monoclinic Ti4PtNi3Si4 (space group Pm), (001)-plane biaxial strain: +1.2% | r2SCAN | longest Si bond length in the first coordination shell: 2.707 Å | strain perpendicular to the (001) plane: -0.798 %
Pt8GeSi3 (space group P2/m), -0.5% biaxial strain in the (001) plane | PBEsol | longest Si bond length in the first coordination shell: 2.483 Å | strain perpendicular to the (001) plane: 0.509 %
monoclinic ordered Ge0.5Si0.5O2 (space group P21), at a pressure of 6 GPa | PBEsol | longest Si bond length in the first coordination shell: 1.632 Å | dilatation ΔV/V: -19.73 %
orthorhombic CuInSiO4 (space group I212121), at a pressure of 3 GPa | r2SCAN | longest Si bond length in the first coordination shell: 1.640 Å | dilatation ΔV/V: -6.201 %
orthorhombic ordered Zr0.5Ti0.5Si (space group Pmn21), at a pressure of 7.5 GPa | PBE | longest Si bond length in the first coordination shell: 2.903 Å | dilatation ΔV/V: -4.655 %
Ti3IrSi4 (space group Pm), -3% uniaxial strain along [001] | PBEsol | longest Si bond length in the first coordination shell: 2.699 Å | avg. transverse strain ε_T: 0.984 %
RuMo3Si8 (space group Cmmm) | PBEsol | longest Si bond length in the first coordination shell: 2.588 Å
orthorhombic NbMoGe2Si2 (space group F222), uniaxial [100] strain of -1.5% | r2SCAN | longest Si bond length in the first coordination shell: 3.292 Å | avg. transverse strain ε_T: 0.384 %